First-principles data

B1 Cr1 W1 (space group Pnma), (100)-oriented surface, 8.8 Å film; LDA; electronic density of states near the Fermi level (within about 0.2 eV) 0.753 states/eV per atom
VPd2Zn (space group P4/mmm), (110) surface, 3.9 Å film; r2SCAN; electronic density of states near the Fermi level (within about 0.2 eV) 1.109 states/eV per atom
Ir4CuAl5 (space group P4/mmm), (110) surface, 8.4 Å film; r2SCAN+SOC; electronic density of states near the Fermi level (within about 0.2 eV) 0.385 states/eV per atom
Mg2Pd3Sn (space group P-3m1), (11-20) surface, 11.3 Å film; MS0; electronic density of states near the Fermi level (within about 0.2 eV) 0.403 states/eV per atom
Al1 Co4 Ga3 (space group P4/mmm), (110)-oriented surface, 4.0 Å film; PBEsol+SOC; electronic density of states near the Fermi level (within about 0.2 eV) 1.532 states/eV per atom; maximum site-projected spin moment 0.798 μ_B; magnitude of the largest atomic orbital magnetic moment 0.108 μ_B
Au4 Si1 (space group C222_1), (110)-oriented surface, 14.0 Å film; HSE06 (remark: doubtful); electronic density of states near the Fermi level (within about 0.2 eV) 0.132 states/eV per atom
Ni1 Pd3 Zn2 (space group Cmmm), (010)-oriented surface, 6.3 Å film; HISS; electronic density of states near the Fermi level (within about 0.2 eV) 0.215 states/eV per atom; spin polarization ratio near the Fermi energy 2.24 %; maximum site-projected spin moment 0.981 μ_B
Ir1 La1 P1 Rh1 Sn1 (space group P4/nmm), (100)-oriented surface, 6.2 Å film; LDA; electronic density of states near the Fermi level (within about 0.2 eV) 0.620 states/eV per atom
Nb5 W3 (space group P4/mmm); r2SCAN; electronic density of states near the Fermi level (within about 0.2 eV) 0.852 states/eV per atom
TiCuSb (space group I4/mmm), (100) surface, 11.6 Å film; PBEsol; electronic density of states near the Fermi level (within about 0.2 eV) 0.631 states/eV per atom
Ga4 In1 P1 Sb4 (space group R3m); PBEsol; electronic density of states near the Fermi level (within about 0.2 eV) 0.070 states/eV per atom; modulus of rigidity (Hill average) 28.04 GPa; Hill-averaged Young's modulus 71.44 GPa; C11 91.37 GPa; C12 35.05 GPa; C13 28.90 GPa
Te8 Ti1 Zr3 (space group R-3m), nanosheet, 3 layers; HSE12s (remark: doubtful); electronic density of states near the Fermi level (within about 0.2 eV) 0.135 states/eV per atom
B2 C1 Ni2 Yb1 (space group I4/mmm), (100)-oriented surface, 3.5 Å film; MS0; electronic density of states near the Fermi level (within about 0.2 eV) 0.400 states/eV per atom
CaRh2GaGe (space group I4mm), (100) surface, 4.2 Å film; r2SCAN; electronic density of states near the Fermi level (within about 0.2 eV) 0.666 states/eV per atom
Ir5 Sc4 Ti1 (space group P4/mmm), (110)-oriented surface, 4.4 Å film; LDA (remark: doubtful); electronic density of states near the Fermi level (within about 0.2 eV) 0.633 states/eV per atom
Cu1 Pd2 Zr1 (space group Pmmn), (100)-oriented surface, 9.1 Å film; HSE06; electronic density of states near the Fermi level (within about 0.2 eV) 0.435 states/eV per atom